Computed values

Zn2HgSe2Te (Cm) was studied in DFT-HSE06, where its volume equals 27 Å³ per atom. Within DFT-HSE06, Si<sub>7</sub>C (Pmm2, no. 25) (+2.4% uniaxial strain along [010], other dimensions held) is found to have a calculated smallest direct gap of 0.172 eV, an energy relative to the unstrained cell of 7.759 meV/atom and a uniaxial stress, positive in tension of 5.830 GPa. Mo2Ga2C (P63/mmc) was studied in DFT-PBEsol, where its volume equals 14 Å³ per atom. Within DFT-HSE06, Nb3Mo3RuCu (Pmm2) is found to have a calculated band gap of 0.0 eV. Within r2SCAN+D3(BJ), SiSSe (C2/m, no. 12) is found to have a calculated band gap of 2.5 eV. SrLaLiSSe<sub>2</sub> (Cmcm, no. 63) was studied in DFT-PBEsol, where its static permittivity equals 15. Within DFT-PBEsol, Ag<sub>8</sub>InSn<sub>3</sub> (Imm2, no. 44) is found to have a density of states within about 0.4 eV of the Fermi level of 0.242 states/eV per atom, a shear modulus (Hill average) of 26.42 GPa, a Young's modulus (Hill average) of 72.30 GPa, a highest zone-centre vibration of the computed cell of 147.5 cm⁻¹, an energy of mixing from Ag2In and Ag2Sn in the Cmcm structure of -6.859 meV/atom and a Poisson's ratio (Hill average) of 0.368. Within HSE12, TaAl<sub>5</sub> (Cm, no. 8) is found to have a density of states within about 0.2 eV of the Fermi level of 0.275 states/eV per atom. RbLi2As (R-3m) was studied in vdW-DF2, where its volume equals 27 Å³ per atom. Within mBEEF, Bi2OTe2 (Cmc21) is found to have an energy of formation of -0.4 eV per atom. Within DFT-HSE06, YTi<sub>2</sub>N<sub>3</sub> (P-3m1, no. 164) is found to have a bulk modulus of 251 GPa. Within SG4, α-VIr (Cmmm) (+1.2% uniaxial strain along [010]) is found to have a lowest optical phonon at the zone centre (negative if imaginary) of 122.1 cm⁻¹. Within PET-OMat-S (machine-learned potential), Ga<sub>2</sub>CO (P-4m2, no. 115) is found to have a shear modulus (Hill average) of 83.12 GPa, a Young's modulus (Hill average) of 206.1 GPa, an elastic constant C11 of 299.3 GPa, an elastic constant C12 of 40.41 GPa, an elastic constant C13 of 96.35 GPa and an elastic constant C33 of 153.2 GPa. Ti<sub>3</sub>FeRh<sub>2</sub> (P4/mmm, no. 123) was studied in DFT-PBEsol, where its elastic constant C44 equals 63.80 GPa, its Poisson's ratio (Hill average) equals 0.356, its longitudinal speed of sound in a polycrystal equals 6.045 km/s, its transverse speed of sound in a polycrystal equals 2.856 km/s and its elastic Debye temperature equals 399.3 K. Within DFT-PBEsol, V2MoFe (Fm-3m) is found to have a calculated band gap of 0.0 eV. Y<sub>2</sub>ScInN<sub>4</sub> (Pmmm, no. 47) was studied in DFT-HSE06, where its volume equals 13 Å³ per atom. Within DFT-r2SCAN, Mg<sub>4</sub>LaCd (P4/mmm, no. 123) is found to have an energy of formation of -0.1 eV per atom. Within PET-OMat-S (machine-learned potential), CuAgIn<sub>2</sub>S<sub>4</sub> (I-4, no. 82) (remark: without LO-TO splitting) is found to have a top optical phonon of 300 cm⁻¹. cubic hafnium(IV) nitride was studied in DFT (LDA) (remark: doubtful: it includes the strain energy of another functional's geometry), where its energy of formation equals -2.0 eV per atom. Cu<sub>2</sub>CdI<sub>4</sub> (I-42m, no. 121) was studied in DFT-PBEsol, where its hole mass (harmonic mean over directions) equals 0.530 m_e, its shear modulus (Hill average) equals 10.15 GPa, its Young's modulus (Hill average) equals 26.30 GPa, its elastic constant C11 equals 32.08 GPa and its elastic constant C12 equals 20.83 GPa. Within r2SCAN+SOC, molybdenum diboride (Pmmn, no. 59) is found to have a density of states within about 0.2 eV of the Fermi level of 0.190 states/eV per atom. Within DFT-r2SCAN, ordered Cd<sub>0.5</sub>Hg<sub>0.5</sub>Te (P-4m2, no. 115) is found to have a highest zone-centre vibration of the computed cell of 143.6 cm⁻¹ and an energy of mixing from CdTe and HgTe in the F-43m structure of 5.049 meV/atom. Within PET-OMAD-S (machine-learned potential), Al<sub>7</sub>P<sub>2</sub>As<sub>5</sub> (R3m, no. 160) is found to have a volume of 22 Å³ per atom. HfAl<sub>5</sub> (Cmmm, no. 65) (+1% uniaxial strain along [001]) was studied in DFT-r2SCAN, where its density of states within about 0.2 eV of the Fermi level equals 0.528 states/eV per atom, its energy relative to the unstrained cell equals 0.352 meV/atom and its uniaxial stress, positive in tension equals 0.825 GPa.